Calculated properties

When a P4_2/mnm IrO2(100)/Pna2_1 ZnSiN2(010) stack is calculated with r²SCAN+rVV10, the shortest distance across is 1.47 Å and the interface dipole is 0.87 eV.